crystal	case	method	remark	result
pristine AlN(10-10)	surface Al atom (bonded to 3 N, and to O of the adsorbate; 0.1 Å above the adsorbate-free surface's top heavy atom) beside reacted MeOH (split into CH3O (on Al) and H (on N)), coverage 1.08 per nm²	r²SCAN ΔSCF on r²SCAN+rVV10 geometries	its lab check passed, but had no case like this; other products may be lower	Al 2p3/2 binding energy shift relative to the substrate peak 0.31 eV; Al 2p3/2 XPS shift due to initial-state effects, measured from the substrate's own peak -0.07 eV; final-state component of the Al 2p3/2 CLS (referenced to the substrate line) 0.38 eV
gaseous tris(dimethylamido)aluminium (Al(NMe2)3)	Al atom (bonded to 3 N), isolated molecule	RPBE ΔSCF on r²SCAN+rVV10 geometries	its lab check passed, but lacked some of these elements	Al 2p3/2 binding energy shift relative to Al bonded to 3 Cl in gas-phase AlCl<sub>3</sub> -3.79 eV
amorphous Al<sub>2</sub>O<sub>3</sub> with a surface OH density of 7.2 nm⁻²	Al atom (in C2H6Al; bonded to 2 C, and to 2 O of the surface) of reacted AlMe3 (split into C2H6Al (on O) and CH3 (on Al)), coverage 0.90 per nm²	HSE06 ΔSCF on r²SCAN+rVV10 geometries	its lab check passed, but had no case like this; one small patch, and a learned potential made the glass; the surface is metastable, as it has a lower form; other products may be lower	Al 2p3/2 binding energy shift relative to the substrate peak -0.84 eV
pristine RuAl(110)	surface Al atom (bonded to 6 Ru and 3 Al, and to Zn of the adsorbate; 0.1 Å below the adsorbate-free surface's top heavy atom; one of 2 alike) beside intact adsorbed ZnEt2, coverage 1.00 per nm²	RPBE ΔSCF on r²SCAN+rVV10 geometries	its lab check passed, but had no case like this; at best metastable, as a reacted form is lower	Al 2p3/2 binding energy shift relative to the substrate peak -0.02 eV
(0001)-oriented β-Si<sub>3</sub>N<sub>4</sub> with surface concentrations of 6.0 × 10¹⁴ NH<sub>2</sub>/cm² and 6.0 × 10¹⁴ NH/cm²	Al atom (in C2H7AlN; bonded to N and C, and to 3 N of the surface) of the adsorbed product of the step N-AlEt2* + NH3 → N-AlEt(NH2)* + C2H6 (earlier: AlEt3 monomer binds at N-H and loses Et as C2H6), coverage 0.67 per nm²	PBEsol ΔSCF on r²SCAN+rVV10 geometries	not checked against measurements; the product may have lower forms	Al 2p3/2 core-electron binding energy shift (ΔCEBE) from Al attached to 3 C in gaseous Al(C2H5)3 -2.06 eV
gaseous aluminium triiodide (AlI3)	Al atom (bonded to 3 I), isolated molecule	HSE06 ΔSCF on r²SCAN+rVV10 geometries	its lab check passed, but lacked some of these elements	Al 2p3/2 binding energy shift relative to Al bonded to 3 Cl in gas-phase AlCl<sub>3</sub> -0.91 eV
pristine NiAl(110)	surface Al atom (bonded to 6 Ni and 2 Al, and to O of the adsorbate; 0.2 Å above the adsorbate-free surface's top heavy atom) beside intact adsorbed acetic acid, coverage 1.08 per nm²	r²SCAN ΔSCF on r²SCAN+rVV10 geometries	its lab check passed, but had no case like this; at best metastable, as a reacted form is lower	Al 2p3/2 binding energy shift relative to the substrate peak 0.51 eV; Al 2p3/2 XPS shift due to initial-state effects, measured from the substrate's own peak 0.57 eV; final-state component of the Al 2p3/2 CLS (referenced to the substrate line) -0.06 eV
adsorbate-free Cu(111)	Al atom (bonded to 3 C, and to 3 Cu of the surface) of intact adsorbed AlEt3, coverage 1.14 per nm²	PBEsol ΔSCF on r²SCAN+rVV10 geometries	not checked against measurements	core-level Al 2p3/2 binding-energy shift (relative to Al bonded to 3 C in gaseous AlEt3, after adding the adsorbate-free surface's work function) -1.71 eV
gaseous methylaluminium (AlMe)	Al atom (bonded to C), isolated molecule	RPBE ΔSCF on r²SCAN+rVV10 geometries	its lab check passed, but lacked some of these elements	Al 2p3/2 binding energy shift relative to Al bonded to 3 Cl in gas-phase AlCl<sub>3</sub> -1.59 eV
amorphous InGaZnO<sub>4</sub> with a surface OH density of 6.9 nm⁻²	Al atom (bonded to 3 Cl, and to O of the surface) of intact adsorbed AlCl3, coverage 0.86 per nm²	r²SCAN ΔSCF on r²SCAN+rVV10 geometries	not checked against measurements; one small patch, and a learned potential made the glass; the surface is metastable, as it has a lower form; a bond of the surface opens	Al 2p3/2 binding energy shift relative to Al bonded to 3 Cl in gas-phase AlCl<sub>3</sub> -3.15 eV; initial-state Al 2p3/2 chemical shift referenced to Al bonded to 3 Cl atoms in the free AlCl<sub>3</sub> molecule -1.98 eV; core-hole screening part of the Al 2p3/2 CLS relative to Al coordinated to 3 Cl in an isolated AlCl<sub>3</sub> molecule -1.17 eV
α-cristobalite SiO<sub>2</sub> (101) with silanol number α<sub>OH</sub> = 4.9 nm⁻² (single silanols)	Al atom (bonded to 3 C, and to O of the surface) of intact adsorbed AlEt3, coverage 0.61 per nm²	r²SCAN ΔSCF on r²SCAN+rVV10 geometries	not checked against measurements	Al 2p3/2 core-electron binding energy shift (ΔCEBE) from Al attached to 3 C in gaseous Al(C2H5)3 -1.37 eV; initial-state part of the Al 2p3/2 shift (relative to Al bonded to 3 C in gaseous AlEt3) -0.64 eV; final-state (screening) part of the Al 2p3/2 shift (relative to Al bonded to 3 C in gaseous AlEt3) -0.73 eV
p(2×2) asymmetric-dimer reconstruction of clean Si(100)	Al atom (bonded to O and 2 C, and to Si of the surface) of intact adsorbed AlMe2(OiPr), coverage 0.85 per nm²	HSE06 ΔSCF on r²SCAN+rVV10 geometries	not checked against measurements; at best metastable, as a reacted form is lower	Al 2p3/2 core-level shift relative to Al bonded to O and 2 C in gas-phase AlMe2(OiPr) -1.69 eV